Ba2Cu2(SO4)Se2 [C2]; r2SCAN; calculated VBM–CBM gap: 1.7 eV
BiSbS3 [Pnma]; HSE06+D3; calculated VBM–CBM gap: 1.6 eV
Sc₅Se₆S₂ [Immm, No. 71]; r2SCAN+rVV10; calculated VBM–CBM gap: 1.1 eV
LaIrO₃ [Pnma, No. 62]; HSE06; calculated VBM–CBM gap: 2.3 eV
Cu₂BeSiS₄ [I4̄, No. 82]; HSE06; calculated VBM–CBM gap: 3.0 eV
Hg₂ScIn₃Sn₂S₁₂ [Imm2, No. 44]; HSE06; calculated VBM–CBM gap: 1.9 eV
Cs8Na2In2OS7 [P1]; HSE06; calculated VBM–CBM gap: 3.6 eV
InTi7NbSi15O48 [P1]; r2SCANh; calculated VBM–CBM gap: 4.5 eV
La₂MgSiN₄ [P2₁/m, No. 11]; HSE06; calculated VBM–CBM gap: 2.0 eV
ordered Rb₀.₇₅Li₀.₂₅Si [P2₁3, No. 198]; r2SCAN+rVV10; calculated VBM–CBM gap: 1.7 eV
LiPa3O8 [Pm-3m]; DD-r2SCANH with spin-orbit coupling; calculated VBM–CBM gap: 4.4 eV
ordered Mg₀.₅Zn₀.₅O [P3m1, No. 156]; HSE06; calculated VBM–CBM gap: 3.5 eV [experimental value: Mg0.5Zn0.5O (alloy): band gap 4.5 eV (film, metastable solid solution)]